DFT results

| crystal | system | method | remark | result |
|---|---|---|---|---|
| P6/mmm LaZn5(10-10) on I4/mmm XeF2(101) | - | r2SCAN+rVV10 with HSE06 band edges | this method failed a lab check: a barrier's change between two metals on one substrate | electron barrier height 0.48 eV; hole barrier height 3.40 eV |
| trigonal Ti6O (0001) contact on tetragonal HfO2 (001) | - | r2SCAN+rVV10 with HSE06 band edges | this method failed a lab check: a barrier's change between two metals on one substrate | electron barrier height 1.10 eV; hole barrier height 5.21 eV |
| monolayer MoSe2 contacted by Sc (0001) | - | r2SCAN+rVV10 with HSE06 band edges | this method failed a lab check: a barrier's change between two contacts, against spectra | electron barrier height 0.573 eV; hole barrier height 1.233 eV |
| Sc5Sn3/SiGe (001) metal-semiconductor junction | - | r2SCAN with HSE06 band edges | this method failed its lab check | electron barrier height 0.29 eV; hole barrier height 0.75 eV |
| B2 TbMg (111) contact on SnSe (100) (Pnma) | - | r2SCAN+rVV10 with HSE06 band edges | this method failed a lab check: a barrier's change between two metals on one substrate; 4f levels left out | electron barrier height 0.08 eV; hole barrier height 0.90 eV |
| YIn/GaSb (110) metal-semiconductor junction | - | r2SCAN with HSE06 band edges | this method failed its lab check | electron barrier height 0.28 eV; hole barrier height 0.26 eV |
| monolayer MoSi2N4 contacted by Co (0001) | - | r2SCAN+rVV10 with HSE06 band edges | this method failed a lab check: a barrier's change between two contacts, against spectra | electron barrier height 0.381 eV; hole barrier height 1.996 eV |
| Ti2AlC/GaSb (110) metal-semiconductor junction | - | r2SCAN with HSE06 band edges | this method failed a lab check: a barrier's change between two contacts on one III–V crystal; this method failed a lab check: a barrier's change between two nitrides or other such compounds on Si or Ge | electron barrier height 0.27 eV; hole barrier height 0.27 eV |
| cubic Fe4N (110) contact on trigonal Te (10-10) | - | r2SCAN+rVV10 with HSE06 band edges | this method failed a lab check: a barrier's change between two metals on one substrate | electron barrier height 0.43 eV; hole barrier height -0.02 eV |
| Im-3m Cr(110) on C2/m Sc2Si2O7(010) | - | r2SCAN+rVV10 with HSE06 band edges | this method failed a lab check: a barrier's change between two metals on one substrate | electron barrier height 2.09 eV; hole barrier height 4.29 eV |
| fcc Pb (100) contact on orthorhombic Sb2S3 (100) | - | r2SCAN+rVV10 with HSE06 band edges | this method failed a lab check: a barrier's change between two metals on one substrate | electron barrier height 0.23 eV; hole barrier height 1.56 eV |
| WC/Ge (001) metal-semiconductor junction | - | r2SCAN with HSE06 band edges | this method failed its lab check | electron barrier height 0.43 eV; hole barrier height 0.22 eV |
| B substituting for Si at the Er3Si5(0001)/Si(111) interface | 1.3×10¹⁴ per cm² | hybrid DFT (HSE06) | another sort of site lies lower; an idealized interface; the same calculation in r2SCAN failed its lab check | electron Schottky barrier height 0.77 eV; p-type SBH 0.38 eV |
| GaN channel with an amorphous Hf0.8Sr0.2O1.1N0.47 dielectric | - | r2SCAN with hybrid band edges | a learned potential made the glass; this method failed a lab check: barrier for electrons | conduction-edge offset (Hf0.8Sr0.2O1.1N0.47 relative to GaN) 1.389 eV |
| CrB-type TaB (001) contact on rhombohedral In5Cl9 (10-11) | - | r2SCAN+rVV10 with HSE06 band edges | this method failed a lab check: a barrier's change between two metals on one substrate | electron barrier height 1.05 eV; hole barrier height 2.63 eV |
| rhombohedral HgIn (11-20) contact on hexagonal SrCuAs (10-10) | - | r2SCAN+rVV10 with HSE06 band edges | this method failed a lab check: a barrier's change between two metals on one substrate | electron barrier height 0.57 eV; hole barrier height -0.05 eV |
| C2/m Ni3Sn4(001) on Pnma MoO3(100) | - | r2SCAN+rVV10 with HSE06 band edges | this method failed a lab check: a barrier's change between two metals on one substrate | electron barrier height 0.27 eV; hole barrier height 2.94 eV |
| AuSb2/6H-SiC (000-1) metal-semiconductor junction | - | r2SCAN with HSE06 band edges | this method failed its lab check | electron barrier height 1.70 eV; hole barrier height 1.20 eV |
| Pd (001) on a spinel-structured MgGa2O4 (001) substrate | - | r2SCAN+rVV10 with HSE06 band edges | - | electron barrier height 1.90 eV |
| monolayer GeSe contacted by ZrN (100) | - | r2SCAN+rVV10 with HSE06 band edges | this method failed a lab check: a barrier's change between two contacts, against spectra | electron barrier height 0.199 eV; hole barrier height 1.671 eV |
| Nb3Ge/CdZnTe2 (110) metal-semiconductor junction | - | r2SCAN with HSE06 band edges | this method failed its lab check | electron barrier height 0.53 eV; hole barrier height 0.94 eV |
| Zr5Si3/Si (001) metal-semiconductor junction, with interfacial Ga | - | r2SCAN with HSE06 band edges | this method failed its lab check | electron barrier height 0.33 eV; hole barrier height 0.79 eV |
| HfRu/InAs (001) metal-semiconductor junction | - | r2SCAN with HSE06 band edges | this method failed its lab check | electron barrier height -0.42 eV; hole barrier height 0.67 eV |
| NbRh/4H-SiC (0001) metal-semiconductor junction | - | r2SCAN with HSE06 band edges | this method failed its lab check | electron barrier height 1.18 eV; hole barrier height 1.96 eV |